Calculated properties

When an In atom (bonded to 6 O; 3.97 Å from the defect) at an O vacancy holding one H (charge +1; as H on metal; the missing O was bonded to 2 In and 1 Ga; nearest metals Ga at 1.7 Å, In at 2.4 Å, In at 2.6 Å, In at 3.3 Å and In at 3.6 Å) in In-Ga-Zn oxide (amorphous, 4:1:1 metal atomic ratio) is calculated with DFT-r2SCAN (remark: not checked against measurements; a learned potential made the glass; without the cell's charged background, about 0.2 eV higher per unit of positive charge; with the core hole its sign may differ), the initial-state contribution to the In 1s binding energy shift from the average over In atoms in the defect-free film is 0.26 eV and the In 1s binding energy shift without final-state effects, relative to the same atom in the absence of the defect is 0.08 eV.